Calculations on a complex of O-site C and interstitial H in monoclinic hafnia (P2_1/c) (charge -1, at a 4-fold site of O, C1 symmetry, local vibrational mode: the 2nd highest of 2, a bend or wag of H across its bond to C) with PBEsol at r2SCAN's lattice yield a harmonic wavenumber of 1050 cm-1.
Calculations on an isolated pair of neutral Cl and Ni atoms (lowest electronic state found, spin-unrestricted) with scalar-relativistic r2SCAN yield a total spin squared ⟨S²⟩ at an interatomic distance of 0.2 Å of 0.75, a total spin squared ⟨S²⟩ at an interatomic distance of 0.25 Å of 0.75, a total spin squared ⟨S²⟩ at an interatomic distance of 0.3 Å of 3.76, a total spin squared ⟨S²⟩ at an interatomic distance of 0.35 Å of 0.76, a total spin squared ⟨S²⟩ at an interatomic distance of 0.4 Å of 0.76 and a total spin squared ⟨S²⟩ at an interatomic distance of 0.45 Å of 0.76.
Calculations on Al in place of one Co atom 1.9 Å below the Co/Si-terminated CoSi2(110) surface with r2SCAN+rVV10 on rescaled rev-vdW-DF2 geometries (remark: the same calculation in rev-vdW-DF2 missed its lab check on pure metals; metastable, as the impurity lies lower away from the site) yield an Al-for-Co substitutional energy E_subst (reference states: pure solid Al, pure ferromagnetic solid Co) of 2.23 eV and an energy change on moving the impurity to this site from an equivalent site 3.8 Å below the surface of -0.11 eV.
With RPBE at r2SCAN's lattice, we obtain for C on Si's site next to N on O's site in α-quartz SiO2 (P3221) (charge -1, C1 symmetry, local vibrational mode: the highest of 4, shared by the defect's C and N) (remark: its lab check passed, but had no case like this; the structure may be metastable in r2SCAN) a harmonic wavenumber of 1423 cm-1.
With HSE06 hybrid DFT, we obtain for a Ge dangling bond (backed by three Ge) near the interface of GeO2 on Ge(001) (1.5 Å into the Ge from interface 2, total charge +1, reaction: Ge-H + H on an anion → bare Ge + H2) (remark: one path at one site in one model; the end is hardly a minimum; not checked against measurements) a FS energy vs. bare neutral DB, H2(g) and a hole at the Ge VB edge of 0.56 eV.
Calculations on the P-doped (10-12)[1-210] symmetric tilt GB in hcp Ru (1 solute atom per 0.69 nm²) with RPBE (remark: only its sign in r2SCAN was checked against measurements) yield a change in Griffith work of interfacial separation per solute atom (Rice-Wang, negative if embrittling), solute at the energetically preferred site on either fracture surface of -1.60 eV.
Calculations on Zn-site Cr in indium gallium zinc oxide (R3m) (ordered approximant, q = +2 defect with 2 unpaired e⁻, 1E20 defects/cc, free-carrier scattering not included) with r2SCAN + T-matrix and Boltzmann transport (remark: this method missed its lab check on dopants that give free carriers; the defect's scattering is probably a little low; leaves out scattering by the defect's spin or reorientation; the real, disordered material conducts heat much less well) yield an in-plane (⊥ c) lattice thermal conductivity at 300 K of 22.9 W/(m K) and a lattice thermal conductivity along the c axis at 300 K of 17.3 W/(m K).
Calculations on randomly placed Si vacancies in LuSi (Cmcm) (6.2 per 100 lattice sites, or 12% of the Si sites) with r2SCAN on PBEsol geometries yield a density of states at the Fermi level of 0.53 states/(eV atom).
With r2SCAN meta-GGA, we obtain for an O atom (bonded to 4 In; 2.78 Å from the defect) at interstitial H (charge +1; as a hydroxyl; nearest metals Zn at 2.5 Å, In at 2.5 Å, In at 2.6 Å, Ga at 2.7 Å and In at 3.1 Å) in amorphous In-Ga-Zn oxide (In:Ga:Zn = 2:1:1) (remark: not checked against measurements; a learned potential made the glass; without the cell's charged background, about 0.2 eV higher per unit of positive charge; with the core hole its sign may differ) an O 1s binding energy shift in the initial-state approximation, relative to the O mean in the pristine film of 0.15 eV and an initial-state chemical shift of the O 1s XPS binding energy from the same atom's defect-free value of 0.27 eV.
With r2SCAN on r2SCAN+rVV10 geometries, we obtain for a free-standing (111) film of 5 cation layers cut from polar orthorhombic (Pca21) ZrO2 (polar axis c, in-plane lattice relaxed, with areas as cut, with 1 × (OH⁻ added on the positive face and H⁺ added on the negative face) per 46 Å² cell) (remark: not checked against measurements; sensitive to the arrangement of H) a vacuum level (VL) offset of the +P face with respect to the −P face of -0.04 eV.
With LC-ωPBE-D3(BJ)/SMD//B3LYP-D4, we obtain for aqueous-phase Si–F bond breaking induced by the OH⁻ ion in Si(SiH3)3–F (model cluster for halogen-etched silicon) (6 additional explicit water molecules, 1 M etchant, associative mechanism) (remark: this method missed its lab check; in ωB97M-V/SMD it lies below a neighboring minimum, so is no barrier from that side) a Gibbs free energy difference ΔG at 25 °C of transition state 1 (Si-O formation accompanied by H transfer) with respect to the sum of the isolated reactants of 8.1 kJ/mol.
Calculations on a Ga atom (bonded to 4 O; 3.86 Å from the defect) at an O vacancy (charge 0; the missing O was bonded to 3 Ga; nearest metals Ga at 1.5 Å, Ga at 1.6 Å, Ga at 2.2 Å, Ga at 3.5 Å and Ga at 3.9 Å) in amorphous ternary oxide containing indium and gallium in a mole ratio of 1 to 5 with r2SCAN meta-GGA (remark: such values missed their lab check; a learned potential made the glass) yield a nuclear quadrupole coupling constant C_Q of ⁷¹Ga of -11.0 MHz and an electric-field-gradient (EFG) asymmetry η of 0.53.